Calculated properties

At the one-shot HSE06 on r2SCAN+rVV10 orbitals and geometries level, an M-phase (P21/c) HfO2 (001) film with 6 layers of metal ions and vacuum on both sides (1 H2O adsorbed on each surface per 26 Å² cell) (remark: not checked against measurements; sensitive to the arrangement of H; the k-mesh can miss a band edge) shows an ionisation potential averaged over the two faces of 7.89 eV, an electron affinity averaged over both surfaces of 1.99 eV and a theoretical Eg (counting any surface states) of 5.90 eV.

According to optB88-vdW//rev-vdW-DF2, Al(CH3)3* dissociation to Al(CH3)2* + CH3* on CH3-precovered Mo(110) (7.1 CH3 nm⁻²) (in-plane cell area 1.12 nm²) (remark: the same calculation in rev-vdW-DF2 missed its lab check on clean surfaces' barriers; the layer rearranges into a higher form than its reference, and a lower one may exist; getting through the layer probably has a higher barrier) has a reaction barrier measured from the adsorbed reactant of 0.96 eV and a transition-state energy referenced to the vapour-phase reactant of 0.28 eV.

At the LDA on r2SCAN+rVV10 geometries level, a T-phase (P4mm) BaTiO3 (001) layer between two grounded Ag (001) contacts (17 cation planes thick, ending in TiO2, fcc Ag strained to fit the film, abrupt single-domain model) (remark: not checked against measurements; sensitive to the k-mesh; sensitive to spin; carriers spilled into the film in r2SCAN+rVV10, so barriers and fields reflect a pinned band edge, not the interface) shows an out-of-plane electric field in the film (negative when opposite to the polarization) of -0.2 MV/cm.

At the r²SCAN level, an In atom (with a share of the trapped electrons; neighbours O at 2.05, 2.15 and 2.28 Å; nearest metal In at 2.88 Å; 1.3 Å from the defect) at an O vacancy (charge 0; the missing O was bonded to 3 In; nearest metals In at 1.3 Å, In at 1.9 Å, In at 2.5 Å, In at 3.6 Å and In at 3.6 Å) in amorphous oxide with a metal composition of In:Ga:Zn = 10:1:1 (remark: such values missed their lab check, which had only other elements; a learned potential made the glass; includes a lasting rearrangement of the glass) shows a C_Q(¹¹⁵In) of 301 MHz and an EFG asymmetry parameter η of 0.37.

At the r²SCAN level, F on O's site next to interstitial H in θ-Al2O3 (space group C2/m) (in its lowest form at each charge) (remark: the pair may not be bound; not checked against measurements) shows a trace of the relaxation volume tensor for q = +2, EF at the VBM of 4.4 Å³, a trace of the relaxation volume tensor for q = +2, EF at the CBM of 18.8 Å³, a slope of defect formation energy vs. (001) biaxial tensile strain, charge state +2, Fermi level at VBM of -101 meV/% and a strain derivative of the defect formation energy under uniaxial tension along [100], charge state +2, Fermi level at the VBM of -18 meV/%.

At the r2SCAN with HSE06 band edges level, the Mg interstitial in wurtzite InN (space group P63mc) (μ_Mg = -1.4 eV referenced to elemental Mg) (remark: an unsure finite-size correction; a lower state may be missing; not checked against measurements) shows a formation energy E_f of the defect with charge +2 for a Fermi level at the top of the valence band of -0.45 eV and a defect formation energy at mid-gap of 0.23 eV.

At the r2SCAN+rVV10 level, the reaction RuCp2 → Ru(C5H5)* + C5H5* (RuCp2 = bis(cyclopentadienyl)ruthenium) on Cu2O(100) with 5.6 bridging OH/nm² (model of native copper oxide) (A = 1.43 nm² per cell) (remark: not checked against measurements) shows a ΔEr for forming the adsorbed products from the non-interacting reactants, with the surface annealed of 1.49 eV.

At the r2SCAN+rVV10 level, polar orthorhombic (Pca21) ZrO2 with La on 6.25% of the cation sites and compensating vacancies on 1.56% of the O sites ((111) film at +2% biaxial strain, one quasi-random Zr30La2O63 cell, single domain, axis 1 the long one and 3 along the polarization as counted from fluorite) (remark: not checked against measurements) shows a stiffness coefficient C11 of 264 GPa, a stiffness coefficient C22 of 332 GPa, a stiffness coefficient C33 of 340 GPa, a stiffness coefficient C23 of 106 GPa, a stiffness coefficient C13 of 74 GPa and a stiffness coefficient C12 of 89 GPa.

At the HSE level, vacancy-mediated Ti diffusion on the Zn sublattice in wurtzite OZn (path: the lowest for long-range travel within one plane, charge 0) (remark: not checked against measurements) shows a diffusion barrier of 1.73 eV.

At the HSE06-D3//r2SCAN+rVV10 level, SiMe3(NMe2) adsorbed on bare GaN(10-10) (coverage 1.01 per nm², reacted: split into SiC4H12N (on Ga and N) and CH3 (on Ga), 1 Si-C bond opened) (remark: not checked against measurements; other products may be lower) shows an E_ads for reactive adsorption from the gas phase (negative if exothermic) of -3.81 eV.

According to LAK on r2SCAN geometries, an In atom (bonded to 6 O; 2.69 Å from the defect) at interstitial H (charge -1; as a hydroxyl; nearest metals In at 2.6 Å, In at 2.7 Å, In at 2.8 Å, In at 2.9 Å and In at 3.1 Å) in amorphous oxide of In and Ga in the atomic ratio 3:1 (remark: such values missed their lab check, which had only other elements; a learned potential made the glass; it may ionize in a larger cell; metals trap two of the electrons, and in HSE06 such forms are almost never as stable as charge +1; the sign means little, as η is near 1) has a C_Q(¹¹⁵In) of -228 MHz.

At the RPBE//rev-vdW-DF2 level, Ni(dmap) adsorbed on Ni/Si-terminated NiSi(010) (axes b < a < c) (dmap: 1-dimethylamino-2-propoxide) (remark: the same calculation in rev-vdW-DF2 missed its lab check) shows a formation energy w.r.t. Ni(s) + CH4(g) + H2O(g) + NH3(g) + H2(g) of 4.08 eV.

According to r²SCAN, (Nb, N)-codoped ZrO2 in the antipolar Pbca structure (3.12% cation and 1.56% anion substitution, respectively) (zero external stress, random alloy modelled by one Zr31NbO63N SQS) (remark: not checked against measurements) has an energy relative to the polar orthorhombic Pca2_1 phase of -7.3 meV per formula unit.

At the scalar-relativistic MP2 level, an isolated Ge⁰–Kr⁰ atom pair (lowest-energy electronic solution found, vs. two non-interacting atoms) (remark: not checked against measurements) shows an interatomic potential at 2.4 Å of 0.573 eV, an interatomic potential at 2.6 Å of 0.195 eV and an interatomic potential at 2.8 Å of 0.025 eV.

At the r²SCAN level, tin-doped SiGe (F-43m) with a dopant concentration of 7.3×10²⁰ atoms/cm³ (3.12% of the silicon replaced) (ordered alloy, periodically repeated neutral dopants, lattice constants fixed at the undoped r2SCAN values, no SOC) (remark: not checked against measurements) shows a number of free carriers per dopant atom in the host bands of 0.00.

At the LDA level, wurtzite GaN with Ca on 16.7% of the cation sites and Zr on 16.7% of the cation sites (stress-free, one quasi-random Ga32Ca8Zr8N48 cell, uniform polarization reversal through the layered hexagonal structure) (remark: not checked against measurements) shows a ferroelectric switching barrier of 213.8 meV per formula unit, a ΔE between final and initial polarization states, E_final − E_initial, with dopants kept on their original sites of -4.2 meV per formula unit and a half of the polarisation reversal 2P_s along the c-axis of 114.7 μC cm⁻².

At the HSE06-D3(BJ)//r2SCAN+rVV10 level, the reaction Mg(HCOO)2* + 2 H* (on O) → Mg vacancy holding 2 H + Mg(HCOO)2(g) at a top Mg atom (originally bonded to 5 O) on adsorbate-free MgO(100) (surface area of 1.41 nm² per cell) (remark: not checked against measurements; a state may be metastable) shows a desorption energy of the volatile etch product of 3.41 eV.

According to r2SCAN-D4/SMD//B3LYP-D4 with 12 explicit outer waters, the solution-phase exchange [SiF(OH)4]⁻ + HF ⇄ [SiF2(OH)3]⁻ + H2O (solvent: water) (remark: not checked against measurements, and ωB97M-V/SMD's mean absolute error on binding constants is 1.8 log units) has a logarithm of the equilibrium constant (log_10 K) at 25 °C of 4.9.

According to rev-vdW-DF2//r2SCAN+rVV10, a full inhibitor layer of aniline (bound by aniline → C6H6N* + H*, opening a bond of the surface) on Si(100)-(2×1), with one OH and one H on each dimer, and every OH on the same side of the row (1.18 nm² cell, 2.5 molecules per nm²) (remark: r2SCAN+rVV10 missed its lab check on layers' densities and losses; this layer may not form) has a total reaction energy of the layer divided by its number of molecules of -0.72 eV and a reaction energy for re-adsorption of the most weakly bound molecule of -0.55 eV.

At the ωB97M-V//ωB97X-D3(BJ) level, gaseous TiF4(OH2) (name: aquatetrafluorotitanium) shows an O 2p character of the vertically ionized orbital of 54 %, a F 2p character of the vertically ionized orbital of 46 % and a root-mean-square orbital radius r_rms of the electron removed by vertical ionization of 1.8 angstrom.

At the scalar-relativistic CCSD(T) level, an isolated Mn⁰–Fe⁰ atom pair (lowest-lying state found, central collision (b = 0), energy in the centre-of-mass frame) (remark: not checked against measurements) shows a classical turning point at 1 eV of 2.016 angstrom, a classical turning point at 30 eV of 1.112 angstrom, a classical turning point at 100 eV of 0.895 angstrom, a classical turning point at 300 eV of 0.698 angstrom, a classical turning point at 1000 eV of 0.512 angstrom and a classical turning point at 3000 eV of 0.355 angstrom.

According to LAK on r2SCAN geometries, a Zn atom (bonded to 4 O; 2.62 Å from the defect) at interstitial H (charge +1; as a hydroxyl; nearest metals Zn at 2.5 Å, Zn at 2.5 Å, Zn at 2.5 Å, Zn at 2.6 Å and Zn at 2.7 Å) in amorphous In-Zn oxide (In:Zn = 1:3) (remark: such values missed their lab check; a learned potential made the glass; the sign means little, as η is near 1) has a ⁶⁷Zn quadrupole coupling constant (C_Q) of 18.5 MHz.

At the ωB97M-V//ωB97X-D3(BJ) level, the product complex of the gas-phase ligand exchange Zn(CH3)2 + AlCl3 → Zn(CH3)Cl + Al(CH3)Cl2 (singlet) (remark: not checked against measurements) shows a H(298 K) − ΣH(free reactants, 298 K) of -126.4 kJ mol⁻¹.

According to r2SCAN+rVV10, a single Ru adatom at an A step (square microfacet) of Ru(0001) whose edge carries Ge in every third site (remark: the program warned about an electronic state; functionals disagree on its spin; the slab's magnetism may be an artefact; the added element's arrangement is assumed) has a step attachment energy at the ascending step edge, relative to the terrace (negative if bound to the step) of -1.221 eV.